compound & system & functional & remark & net Bader charge of the ruthenium atom in the ground state [e] & Bader charge on Ru in the core-hole state, including the charge of the hole [e] \\
\hline
Ru(0001) slab with an ordered (2×2) overlayer of O adatoms in threefold hcp positions (¼ monolayer) & surface Ru atom (bonded to 9 Ru, and to N of the adsorbate; 1.1 Å below the adsorbate-free surface's top heavy atom) beside reacted SiH2(NMe2)2 (split into C4H12N2Si (on O and Ru) and 2 × H (on Ru)), surface coverage 0.99 nm⁻² & r2SCAN on r2SCAN+rVV10 geometries & other products may be lower & 0.14 & -0.16 \\